Calculated properties

Compound & System & Functional & Remark & log₁₀ of the net reaction rate per surface site (s⁻¹) at 150 °C, side reactions ignored & log₁₀ of the net reaction rate per surface site (s⁻¹) at 250 °C, side reactions ignored & log₁₀ of the net reaction rate per surface site (s⁻¹) at 350 °C, side reactions ignored & log₁₀ of the net reaction rate per surface site (s⁻¹) at 450 °C, side reactions ignored \\
\hline
amorphous SiO$_{2}$ film surface with an areal OH density of 4.1/nm² & reaction Mo(C6H6)2 → Mo(C6H6)* + C6H6, 1.45 nm² cell, gas at 10 Pa & transition-state theory on HSE06-D3(BJ)//r2SCAN+rVV10 & r2SCAN+rVV10 missed its lab check on sticking probabilities; a lower path may exist; a structure isn't fully relaxed; one patch of a glass that a learned potential made; the adsorbed product is no minimum; the products lie above the transition state; the slab has a lower form; with estimated vibrations & -21.7 & -16.9 & -13.7 & -11.4 \\
(0001) surface of β-Si$_{3}$N$_{4}$ bearing 6.0 Si-H bonds and 6.0 NH groups per square nanometer & reaction RuO4 → RuO4(H)* (in which the surface's Si-H bond parts, with what it took from the surface in brackets), 1.50 nm² cell, gas at 10 Pa & transition-state theory on optB88-vdW//r2SCAN+rVV10 & r2SCAN+rVV10 missed its lab check on sticking probabilities; an electron probably moves on adsorption; the path was followed in a higher electronic state; with estimated vibrations & 2.8 & 2.5 & 2.4 & 2.3 \\